- inverse trirutile Cr2WO6 in P42/mnm: r²SCAN+U maximum local magnetic moment 2.40 Bohr magnetons, saturation magnetisation μ_0M_s 0.00 T, energy of the lowest non-ferromagnetic order relative to the ferromagnetic state -10 meV per magnetic atom [experiment: ordered moment = 2.14 μB (for Cr, 4.2 K)]
- Li2CrCl6 in P-31m: r²SCAN+rVV10 maximum local magnetic moment 2.37 Bohr magnetons, saturation magnetisation μ_0M_s 0.14 T, modulus of the electron spin polarization P(EF) 100 %, energy of the lowest non-ferromagnetic order relative to the ferromagnetic state 45 meV per magnetic atom
- monoclinic KMo2TcTe3 in Pm: r²SCAN+rVV10 (remark: the magnetic order is undecided) maximum local magnetic moment 0.36 Bohr magnetons, saturation magnetisation μ_0M_s 0.03 T, modulus of the electron spin polarization P(EF) 27 %, energy of the lowest non-ferromagnetic order relative to the ferromagnetic state 0.7 meV per magnetic atom
- monoclinic Ti9Rh7 in Cm: DFT-r2SCAN maximum local magnetic moment 1.05 Bohr magnetons, saturation magnetisation μ_0M_s 0.00 T, modulus of the electron spin polarization P(EF) 0.0 %, energy of the lowest non-ferromagnetic order relative to the ferromagnetic state -103.5 meV per magnetic atom
- BaIr2 in Fd-3m: r²SCAN+rVV10 maximum local magnetic moment 0.27 Bohr magnetons, saturation magnetisation μ_0M_s 0.10 T, modulus of the electron spin polarization P(EF) 0.0 %, energy of the lowest non-ferromagnetic order relative to the ferromagnetic state 6 meV per magnetic atom
- hexagonal Hf3Ti2Ga3H in P63/mcm: DFT-r2SCAN maximum local magnetic moment 0.52 Bohr magnetons, saturation magnetisation μ_0M_s 0.00 T, modulus of the electron spin polarization P(EF) 0.0 %, energy of the lowest non-ferromagnetic order relative to the ferromagnetic state -8 meV per magnetic atom
- cubic Mg3MnSe4 in P-43m: r²SCAN+rVV10 maximum local magnetic moment 4.32 Bohr magnetons, saturation magnetisation μ_0M_s 0.00 T, energy of the lowest non-ferromagnetic order relative to the ferromagnetic state -4 meV per magnetic atom
- goethite (FeO(OH)) in Pnma: DFT-r2SCAN maximum local magnetic moment 3.76 Bohr magnetons, saturation magnetisation μ_0M_s 0.00 T, energy of the lowest non-ferromagnetic order relative to the ferromagnetic state -257 meV per magnetic atom [experiment: ordered moment = 4 μB (α (goethite), for Fe), saturation magnetisation = 0.0025 T (goethite, weak parasitic ferromagnetism, approximate)]